DFT results

We ran LDA on Pb2Ti2Te5 (#164) and found that its electronic DOS in a window of about ±0.2 eV centered on the Fermi energy is 0.675 states/eV per atom.
We ran vdW-DF-C09 on nickel dibromide (#166) and found that its lowest zone-center optical phonon frequency (negative if imaginary) is 109.5 cm⁻¹.